Ru(0001): cyclo[CCHCH(O)CH2CH2CH]* → cyclo[CCCH2CH2CH(O)CH]* + H* / harmonic transition-state theory on r2SCAN+rVV10//rev-vdW-DF2 (remark: the same calculation in rev-vdW-DF2 missed its lab check on barriers) / log10(k1/s⁻¹), forward step, T = 200 °C: 9.8 / log10(k1/s⁻¹), forward step, T = 300 °C: 10.4 / log10(k1/s⁻¹), forward step, T = 400 °C: 10.9 / 300 °C reverse rate constant per site at unit coverages, log10(k/s⁻¹): 6.4
cyclo[C(CCH)CCCHCH](ads) → CHCC(C)CHCHC(ads) on Ir(211) / harmonic transition-state theory on r2SCAN+rVV10//rev-vdW-DF2 (remark: the same calculation in rev-vdW-DF2 missed its lab check on barriers) / log10(k1/s⁻¹), forward step, T = 200 °C: 3.4 / log10(k1/s⁻¹), forward step, T = 300 °C: 5.1 / log10(k1/s⁻¹), forward step, T = 400 °C: 6.3 / common logarithm of the rate constant of the back reaction in s⁻¹ at 300 °C: 1.4
H-transfer step from adsorbed NH2NH to the Rh(111) surface, NH2NH* → NH2N* + H* / harmonic transition-state theory on RPBE//rev-vdW-DF2 / log10(k1/s⁻¹), forward step, T = 200 °C: 1.9 / log10(k1/s⁻¹), forward step, T = 300 °C: 4.0 / log10(k1/s⁻¹), forward step, T = 400 °C: 5.4 / 300 °C reverse rate constant per site at unit coverages, log10(k/s⁻¹): 0.3
reaction Ni(acac)2* → Ni(acac)* + acac* on Al/Ni-terminated NiAl(110) precovered with 2.4 CH3 per nm², 1.64 nm² cell, acac: acetylacetonate / harmonic transition-state theory on rev-vdW-DF2 (remark: this method missed its lab check on clean surfaces' barriers; only an estimate, as no saddle converged; may be too fast, as any rise to the separated fragments isn't counted) / log10(k1/s⁻¹), forward step, T = 200 °C: 7.4 / log10(k1/s⁻¹), forward step, T = 300 °C: 8.3 / log10(k1/s⁻¹), forward step, T = 400 °C: 9.0
the reaction Al(N(CH3)2)Cl* → AlCl* + N(CH3)2* on Al-terminated γ-TiAl(110) / harmonic transition-state theory on optB88-vdW//rev-vdW-DF2 (remark: the same calculation in rev-vdW-DF2 missed its lab check on barriers) / log10(k1/s⁻¹), forward step, T = 200 °C: 4.0 / log10(k1/s⁻¹), forward step, T = 300 °C: 5.6 / log10(k1/s⁻¹), forward step, T = 400 °C: 6.8 / 300 °C reverse rate constant per site at unit coverages, log10(k/s⁻¹): 9.0
the reaction Mo(C6H6)(CO)3* → Mo(CO)3* + C6H6* on Mo(110) / harmonic transition-state theory on rev-vdW-DF2 (remark: this method missed its lab check on barriers; it probably has a faster way to split; only an estimate, as no saddle converged) / log10(k1/s⁻¹), forward step, T = 200 °C: 2.4 / log10(k1/s⁻¹), forward step, T = 300 °C: 4.4 / log10(k1/s⁻¹), forward step, T = 400 °C: 5.9 / 300 °C reverse rate constant per site at unit coverages, log10(k/s⁻¹): -3.6 / reactive sticking coefficient at 300 °C (log10): 0.0
SiH3CH3(ads) → CH3(ads) + SiH3(ads) on ZrSi2(021) (Si termination, axis order c < a < b) / harmonic transition-state theory on r2SCAN+rVV10//rev-vdW-DF2 (remark: the same calculation in rev-vdW-DF2 missed its lab check on barriers) / log10(k1/s⁻¹), forward step, T = 200 °C: 0.6 / log10(k1/s⁻¹), forward step, T = 300 °C: 2.5 / log10(k1/s⁻¹), forward step, T = 400 °C: 3.8 / 300 °C reverse rate constant per site at unit coverages, log10(k/s⁻¹): -9.5 / reactive sticking coefficient at 300 °C (log10): -9.3
surface reaction MoOI3(a) → MoOI2(a) + I(a) on the Si termination of hexagonal MoSi2(10-11) / harmonic transition-state theory on rev-vdW-DF2 (remark: this method missed its lab check on barriers; the surface itself rearranges) / log10(k1/s⁻¹), forward step, T = 200 °C: 12.2 / log10(k1/s⁻¹), forward step, T = 300 °C: 12.3 / log10(k1/s⁻¹), forward step, T = 400 °C: 12.3 / 300 °C reverse rate constant per site at unit coverages, log10(k/s⁻¹): 4.9
the reaction SiI2OCH3* → SiIOCH3* + I* on Si-terminated NbSi2(10-12) / harmonic transition-state theory on RPBE//rev-vdW-DF2 / log10(k1/s⁻¹), forward step, T = 200 °C: 10.5 / log10(k1/s⁻¹), forward step, T = 300 °C: 10.8 / log10(k1/s⁻¹), forward step, T = 400 °C: 11.1
dissociation step *Al(CH2CHCH2)Cl → *AlCl + *CH2CHCH2 on the (110) facet of CoAl terminated by both Al and Co / harmonic transition-state theory on r2SCAN+rVV10//rev-vdW-DF2 (remark: the same calculation in rev-vdW-DF2 missed its lab check on barriers; the slab's lower magnetic state isn't used) / log10(k1/s⁻¹), forward step, T = 200 °C: 11.5 / log10(k1/s⁻¹), forward step, T = 300 °C: 11.7 / log10(k1/s⁻¹), forward step, T = 400 °C: 11.9 / 300 °C reverse rate constant per site at unit coverages, log10(k/s⁻¹): 9.3
elementary step MoO2(NH3)* → MoO(NH2)(OH)* on β-Mo2N(001) with Mo/N termination / harmonic transition-state theory on r2SCAN+rVV10//rev-vdW-DF2 (remark: the same calculation in rev-vdW-DF2 missed its lab check on barriers) / log10(k1/s⁻¹), forward step, T = 200 °C: 0.8 / log10(k1/s⁻¹), forward step, T = 300 °C: 2.7 / log10(k1/s⁻¹), forward step, T = 400 °C: 4.1 / common logarithm of the rate constant of the back reaction in s⁻¹ at 300 °C: 5.9
Al(C2H5)2(CH3)* dissociation to Al(C2H5)2* + CH3* on Al3Ti(110)-Al / harmonic transition-state theory on RPBE//rev-vdW-DF2 / log10(k1/s⁻¹), forward step, T = 200 °C: 12.4 / log10(k1/s⁻¹), forward step, T = 300 °C: 12.4 / log10(k1/s⁻¹), forward step, T = 400 °C: 12.4 / 300 °C reverse rate constant per site at unit coverages, log10(k/s⁻¹): 7.8 / reactive sticking coefficient at 300 °C (log10): -7.5
dissociation step *Al(CH3)2Cl → *Al(CH3)Cl + *CH3 on the (110) facet of RhAl terminated by both Al and Rh / harmonic transition-state theory on optB88-vdW//rev-vdW-DF2 (remark: the same calculation in rev-vdW-DF2 missed its lab check on barriers) / log10(k1/s⁻¹), forward step, T = 200 °C: 12.7 / log10(k1/s⁻¹), forward step, T = 300 °C: 12.7 / log10(k1/s⁻¹), forward step, T = 400 °C: 12.7 / 300 °C reverse rate constant per site at unit coverages, log10(k/s⁻¹): 10.9 / reactive sticking coefficient at 300 °C (log10): 0.0